{"compound": "CaAg(010) [Cmcm] deposited on Cu₂ZnSiS₄(010) [Pmn2₁]", "method": "r2SCAN+rVV10 with HSE06 band edges", "remark": "this method failed a lab check: a barrier's change between two metals on one substrate", "n-type SBH [eV]": 0.414, "p-type SBH [eV]": 2.29}
{"compound": "TiO₂(110) [P4₂/mnm] on a SiB₃(100) [Imma] substrate", "method": "r2SCAN+rVV10 with HSE06 band edges", "E_v(TiO₂) - E_v(SiB₃) [eV]": -2.19, "E_c(TiO₂) - E_c(SiB₃) [eV]": -1.00}
{"compound": "2D heterostructure CdI₂/SnSe₂", "method": "r2SCAN+rVV10 with HSE06 band edges", "remark": "this method failed a lab check: barrier for holes", "E_v(SnSe₂) - E_v(CdI₂) [eV]": 0.179}
{"compound": "I-42m Zr3GeO8(001) on Pnma LaBO3(101)", "method": "r2SCAN+rVV10 with HSE06 band edges", "E_v(Zr₃GeO₈) - E_v(LaBO₃) [eV]": -0.212, "E_c(Zr₃GeO₈) - E_c(LaBO₃) [eV]": -1.23}
{"compound": "In₀.₁₈₇₅Ga₀.₈₁₂₅As₀.₂₅Sb₀.₇₅/AlAs interface grown on In₀.₄₉Ga₀.₅₁As(001)", "method": "HSE06 + SOC", "E_c(AlAs) - E_c(In₀.₁₈₇₅Ga₀.₈₁₂₅As₀.₂₅Sb₀.₇₅) [eV]": 0.0220, "E_v(In₀.₁₈₇₅Ga₀.₈₁₂₅As₀.₂₅Sb₀.₇₅) - E_v(AlAs) [eV]": 1.19, "theoretical bandgap of In₀.₁₈₇₅Ga₀.₈₁₂₅As₀.₂₅Sb₀.₇₅ [eV]": 0.461, "theoretical bandgap of AlAs [eV]": 1.67}
{"compound": "PbTiO₃/CaSnO₃ interface grown on NaNbO₃(001)", "method": "a dielectric-dependent hybrid + SOC", "remark": "this method failed a lab check: barrier for electrons", "E_c(CaSnO₃) - E_c(PbTiO₃) [eV]": 0.946}
{"compound": "CsF(110) [Fm-3m] on top of Ca₂SnO₄(010) [Pbam]", "method": "r2SCAN+rVV10", "work of separation W_sep [J/m²]": 1.18, "shortest interatomic distance across the interface [Å]": 2.08, "potential step due to the interface dipole [eV]": -3.55}
{"compound": "Ir(111) on Al2O3(01−12) (corundum structure)", "method": "r2SCAN+rVV10", "interfacial distance [Å]": 2.13}
{"compound": "P-3m1 CaMg2N2(10-11) on R-3m CdCN2(01-12)", "method": "r2SCAN+rVV10 with HSE06 band edges", "E_v(CaMg₂N₂) - E_v(CdCN₂) [eV]": 0.631, "E_c(CaMg₂N₂) - E_c(CdCN₂) [eV]": 0.340}
{"compound": "Pt(111) [Fm-3m] on top of Sc₂C(10-10) [P-3m1], coincidence cell 3", "method": "r2SCAN+rVV10", "work of separation W_sep [J/m²]": 4.21, "shortest interatomic distance across the interface [Å]": 2.13, "work function difference (Pt minus Sc₂C) [eV]": 2.87}
{"compound": "Ba₂SrWO₆", "space_group": "C2/m, monoclinic", "method": "r2SCAN", "bulk modulus [GPa]": 114}
{"compound": "Tl/InP(001)", "method": "r2SCAN with HSE06 band edges", "remark": "this method failed a lab check: a barrier's change between two contacts on one III–V crystal; this method failed a lab check: a barrier's change between two nitrides or other such compounds on Si or Ge", "n-type SBH [eV]": 0.637, "p-type SBH [eV]": 0.699}
{"compound": "amorphous SiO₂/HfO₂ stack with an oxide layer whose cations are 50% gallium and 50% niobium", "method": "r2SCAN", "remark": "a learned potential made the glass", "ΔV_th [V]": -0.053, "additional thickness [Å]": 2.76, "ΔE per cation vs. crystalline oxide [eV]": 0.173}
{"compound": "ThSe(100) [Fm-3m] on top of AlSb(110) [F-43m]", "method": "r2SCAN+rVV10", "shortest interatomic distance across the interface [Å]": 2.66, "potential step due to the interface dipole [eV]": -1.64}
{"compound": "Fe(111) [Im-3m] on top of Li₂Te(111) [Fm-3m]", "method": "r2SCAN+rVV10", "shortest interatomic distance across the interface [Å]": 2.60, "potential step due to the interface dipole [eV]": 1.29}
{"compound": "Nb₃Te₄(10-10) [P6₃/m] deposited on TiO₂(101) [I4₁/amd]", "method": "r2SCAN+rVV10 with HSE06 band edges", "remark": "this method failed a lab check: a barrier's change between two metals on one substrate", "n-type SBH [eV]": 0.178, "p-type SBH [eV]": 3.41}